Q: What does LAK on r2SCAN geometries give for an O vacancy (charge +1; the missing O was bonded to 1 Ga and 2 Zn; nearest metals Ga at 1.8 Å, Zn at 2.6 Å, Zn at 2.8 Å, In at 3.0 Å and Ga at 3.7 Å) in low-density a-InGaZnO4 (ρ = 4.75 g/cm³) (remark: not checked against measurements; a learned potential made the glass; this form is never the stable one in HSE06)?
A: The rms EPR linewidth ΔB_rms (whole pattern, In, Ga and H hyperfine structure) is 121.2 mT, the RMS field spread σ_B of the whole In, Ga and H EPR hyperfine pattern about its center of gravity (largest single-nucleus contribution excluded) is 3.9 mT and the spin-density participation ratio normalised to a cell of about 170 atoms is 0.025.